{"compound": "InGaZnO4 (amorphous, quench rate = 3 K/ps)", "system": "Zn atom (bonded to 4 O; 3.35 Å from the defect) at an O vacancy (charge 0; the missing O was bonded to 2 In and 1 Zn; nearest metals In at 1.8 Å, In at 1.9 Å, Zn at 2.0 Å, Ga at 3.0 Å and Zn at 3.4 Å)", "method": "r2SCAN", "remark": "not checked against measurements; a learned potential made the glass; with the core hole its sign may differ", "initial-state Zn 1s binding energy relative to the average for zinc in the defect-free film [eV]": 0.30, "Zn 1s binding energy shift in the initial-state approximation, relative to the same atom without the defect [eV]": -0.05}
{"compound": "indium zinc oxide (amorphous, 1 In per 2 Zn)", "system": "Zn atom (bonded to 4 O; 2.65 Å from the defect) at interstitial H (charge -1; as H on metal; nearest metals Zn at 1.6 Å, In at 1.9 Å, Zn at 2.7 Å, Zn at 2.8 Å and Zn at 2.8 Å)", "method": "r2SCAN", "remark": "not checked against measurements; a learned potential made the glass; the structure isn't a minimum in HSE06; usually not the lowest form at this charge; without the cell's charged background, about 0.2 eV higher per unit of positive charge; with the core hole its sign may differ", "initial-state Zn 1s binding energy relative to the average for zinc in the defect-free film [eV]": 0.09, "Zn 1s binding energy shift in the initial-state approximation, relative to the same atom without the defect [eV]": 0.49}
{"compound": "amorphous mixed oxide of indium, gallium and zinc in the atomic proportions 3:1:2", "system": "Zn atom (neighbours O at 1.96, 1.97 and 1.99 Å; H at 1.70 Å; nearest metal Ga at 2.98 Å; 1.7 Å from the defect) at an O vacancy holding two H (charge +2; as one H on metal and a hydroxyl; the missing O was bonded to 1 In, 1 Ga and 2 Zn; nearest metals Zn at 1.7 Å, Ga at 2.0 Å, Zn at 2.1 Å, In at 3.0 Å and Ga at 3.4 Å)", "method": "r2SCAN", "remark": "not checked against measurements; a learned potential made the glass; includes a lasting rearrangement of the glass; without the cell's charged background, about 0.2 eV higher per unit of positive charge; with the core hole its sign may differ", "initial-state Zn 1s binding energy relative to the average for zinc in the defect-free film [eV]": 0.85, "Zn 1s binding energy shift in the initial-state approximation, relative to the same atom without the defect [eV]": 0.83}
{"compound": "indium zinc oxide (amorphous, 1 In per 3 Zn)", "system": "Zn atom (bonded to 4 O; 2.74 Å from the defect) at interstitial H (charge -1; as H on metal; nearest metals Zn at 1.6 Å, Zn at 1.7 Å, In at 2.7 Å, Zn at 2.7 Å and In at 2.8 Å)", "method": "r2SCAN", "remark": "not checked against measurements; a learned potential made the glass; usually not the lowest form at this charge; without the cell's charged background, about 0.2 eV higher per unit of positive charge; with the core hole its sign may differ", "initial-state Zn 1s binding energy relative to the average for zinc in the defect-free film [eV]": -0.09, "Zn 1s binding energy shift in the initial-state approximation, relative to the same atom without the defect [eV]": -0.19}
{"compound": "amorphous Ga-Zn oxide (Ga:Zn = 1:5)", "system": "Zn atom (bonded to 4 O; 3.77 Å from the defect) (the higher in shift of 2 such) at an O vacancy (charge 0; the missing O was bonded to 4 Zn; nearest metals Zn at 1.6 Å, Zn at 1.7 Å, Zn at 1.7 Å, Zn at 1.9 Å and Zn at 3.7 Å)", "method": "r2SCAN", "remark": "not checked against measurements; a learned potential made the glass; with the core hole its sign may differ", "initial-state Zn 1s binding energy relative to the average for zinc in the defect-free film [eV]": 0.28, "Zn 1s binding energy shift in the initial-state approximation, relative to the same atom without the defect [eV]": -0.01}
{"compound": "amorphous mixed oxide of indium, gallium and zinc in the atomic proportions 1:2:1", "system": "Zn atom (bonded to 4 O; 3.92 Å from the defect) at an O vacancy (charge 0; the missing O was bonded to 1 In, 2 Ga and 1 Zn; nearest metals In at 1.4 Å, Ga at 1.8 Å, Zn at 2.5 Å, Ga at 2.5 Å and Ga at 3.5 Å)", "method": "r2SCAN", "remark": "not checked against measurements; a learned potential made the glass; with the core hole its sign may differ", "initial-state Zn 1s binding energy relative to the average for zinc in the defect-free film [eV]": 0.03, "Zn 1s binding energy shift in the initial-state approximation, relative to the same atom without the defect [eV]": -0.01}
{"compound": "amorphous mixed oxide of indium, gallium and zinc in the atomic proportions 5:1:6", "system": "Zn atom (bonded to 4 O; 3.92 Å from the defect) at an O vacancy holding one H (charge -1; as H on metal; the missing O was bonded to 1 In, 1 Ga and 1 Zn; nearest metals In at 1.7 Å, In at 2.0 Å, In at 2.3 Å, Zn at 2.3 Å and Zn at 3.7 Å)", "method": "r2SCAN", "remark": "not checked against measurements; a learned potential made the glass; the structure isn't a minimum in HSE06; metals trap two of the electrons, and in HSE06 such forms are almost never as stable as charge +1; without the cell's charged background, about 0.2 eV higher per unit of positive charge; with the core hole its sign may differ", "initial-state Zn 1s binding energy relative to the average for zinc in the defect-free film [eV]": 0.04, "Zn 1s binding energy shift in the initial-state approximation, relative to the same atom without the defect [eV]": -0.07}
{"compound": "amorphous mixed oxide of indium, gallium and zinc in the atomic proportions 2:1:1", "system": "Zn atom (bonded to 4 O; 2.85 Å from the defect) at interstitial H (charge +1; as a hydroxyl; nearest metals Zn at 2.2 Å, Ga at 2.4 Å, Zn at 2.4 Å, In at 2.6 Å and In at 2.8 Å)", "method": "r2SCAN", "remark": "not checked against measurements; a learned potential made the glass; without the cell's charged background, about 0.2 eV higher per unit of positive charge; with the core hole its sign may differ", "initial-state Zn 1s binding energy relative to the average for zinc in the defect-free film [eV]": 0.35, "Zn 1s binding energy shift in the initial-state approximation, relative to the same atom without the defect [eV]": 0.19}